DFT results

CuNb₁₃O₃₃ (space group C2/m, #12), +3% biaxial strain in the (100) plane / CAM-B3LYP (remark: doubtful: the k-mesh, or the interpolation on it, may be too coarse) / calculated smallest direct gap: 6.159 eV